Computed values

| formula | space group | system | functional | remark | result |
|---|---|---|---|---|---|
| vacancy-ordered double perovskite Rb₂ZrCl₆ | - | - | B3PW91 | - | calculated E_gap 5.36 eV |
| ZnGa₄As₄S | R3m | (112̄0)-oriented surface, 4.0 Å film | HSE06 | - | valence band maximum below the vacuum level 5.75 eV |
| Nb₂CoSi₂ | C2/m | (001)-oriented surface, 15.9 Å film | PBEsol | - | near-Fermi-level density of states (DOS, window half-width ≈ 0.2 eV) 0.594 states/eV per atom |
| PdCuAl₂ | Fm3̄m | Au_Pd, 1 in 8 | optB88-vdW | - | near-Fermi-level density of states (DOS, window half-width ≈ 0.4 eV) 0.207 states/eV per atom |
| Fr2ZnTe2 | C2/c | Bi substituting for Te, 1 in 12 | HSE06 | doubtful | calculated largest Eg near the Fermi energy 1.020 eV |
| Cu₃Al₅ | C2/m | (100)-oriented surface, 4.6 Å film | MS-PBEl | doubtful: it includes the strain energy of another functional's geometry | E_surf 1.18 J m-2 |
| ZrCr₂Al₄ | I4/mmm | neutral Zr_Al, 28-atom cell, from the pure elements | HSE06 | doubtful: it includes the strain energy of another functional's geometry | E_form 1.46 eV |
| Ga3B5N4As4 | Cm | neutral As-on-B antisite (site 1 of 5), 32-atom cell | PBEsol | - | near-Fermi-level density of states (DOS, window half-width ≈ 0.4 eV) 0.109 states/eV per atom |
| V2TaNb2C5 | C2/m | - | SG4 | doubtful: it includes the strain energy of another functional's geometry | formation energy from the elements -0.56 eV/atom |
| In3Al3GaP2As5 | Cm | - | MACE-MPA-0 (machine-learned potential) | - | longitudinal sound speed in the polycrystalline material 4.905 km s⁻¹; transverse sound velocity vt of the polycrystalline aggregate 2.559 km s⁻¹; Debye temperature derived from elastic moduli 291.3 K |
| TiGe₂ | - | (0001)-oriented film, about 11 Å thick, with V for the outermost Ti | HSE06 | - | calculated E_gap 0.00 eV |
| Mg₃Zn₃S₄Se₂ | Cm | neutral v_Zn (site 2 of 3), 36-atom cell, from the pure elements | PET-OMat-S (machine-learned potential) | - | E_form 3.57 eV |
| L12 TiIr3 | Pm-3m | Ag substituting for Ir, 1 in 24 | HSE06 | - | substitution energy E_sub 1.87 eV |
| Ca₃MgPd₈ | Cm | neutral v_Pd (site 4 of 4), 36-atom cell, from the pure elements | PET-OMAD-S (machine-learned potential) | - | E_form 1.65 eV |
| TaNb₂Ge₆ | C222 | - | PBEsol | - | K0 161 GPa |
| Al₄N₂PAs | P3m1 | (112̄0)-oriented surface, 5.3 Å film | HSE06 | doubtful: it includes the strain energy of another functional's geometry | E_surf 0.61 J m-2 |
| Y₂ZrPd₉ | P4/mmm | neutral Yᵢ, 24-atom cell, from the pure elements | PET-OMAD-S (machine-learned potential) | - | E_form 7.67 eV |
| TaAu₅ | C2/m | (100)-oriented surface, 17.9 Å film | HISS | doubtful: it includes the strain energy of another functional's geometry | E_surf 0.99 J m-2 |
| AlN | F-43m | Ru substituting for Al, 6.25% Ru | PBEsol0 | - | calculated HOMO-LUMO gap 0.000 eV; cell spin magnetic moment 1 μ_B; maximum atom-resolved spin moment 0.514 μ_B |
| LiLa₂FeO₆ | R3̄ | Ag_Fe, 1 in 4 | PBEsol | not the ground state | calculated largest Eg near the Fermi energy 0.811 eV; calculated HOMO-LUMO gap 0.811 eV |
| V₂W₂CN₃ | Fmm2 | neutral Va_W, 24-atom cell, from the pure elements | vdW-DF | doubtful: it includes the strain energy of another functional's geometry | E_form 1.73 eV |
| ZrNb2Mo2 | - | (001) film, about 9 Å thick (on the ordered crystal's own axes), with W for the outermost Mo | r2SCAN | - | E_vac − EF 4.59 eV |
| Ca₂Ni₃CuSi₂ | P3m1 | - | PET-OMat-S (machine-learned potential) | - | second-order elastic constant C44 20.48 GPa; ν_VRH 0.284; longitudinal sound speed in the polycrystalline material 5.300 km s⁻¹; transverse sound velocity vt of the polycrystalline aggregate 2.913 km s⁻¹; Debye temperature derived from elastic moduli 374.8 K |
| In2Al4P3Sb3 | P3m1 | - | PBEsol | - | unit-cell parameter a 4.197 Å; c-axis lattice parameter 20.65 Å |